CSe2 in R-3c, at 1 GPa by HSE06+BSE -> median energy of optical transitions 5.934 eV
V2Si (vanadium silicide) in I4/mcm by r²SCAN -> mean atomic volume 13.1 Å³ per atom